First-principles data

formula & system & method & remark & result \\
\hline
thermal ALD of Mo on Mo(110) using Mo(CO)6 and NH3 & doses: 10 Pa for 2 s then 100 Pa for 10 s, with 5 s purges & a mean-field microkinetic model on rev-vdW-DF2 (worse than guessing on published processes) & this model missed its lab check; the model has no sink for the precursor's carbon, so any that stays limits growth; saturation is unsure, as dense layers rebuild the surface; unlimited, CVD-like growth from an endless supply of gas, with solid C favoured & net Mo growth per cycle (200 °C) 81 atoms/nm²; net Mo growth per cycle (400 °C) 25000 atoms/nm² \\
thermal ALD of MoSi2 on Si-terminated tetragonal MoSi2(112) from MoBr4, then SiH2I2 & doses: 10 Pa for 2 s then 100 Pa for 10 s, with 5 s purges & a mean-field microkinetic model on r²SCAN+rVV10//rev-vdW-DF2 (worse than guessing on published processes) & this model missed its lab check; growth from the precursor alone may be false; some by-products' volatility is assumed; no growth of MoSi2; that may be false, as this functional puts deposition too far uphill; not yet steady & net Mo growth per cycle (200 °C) 0.00 atoms/nm²; net Si growth per cycle (200 °C) 0.00 atoms/nm² \\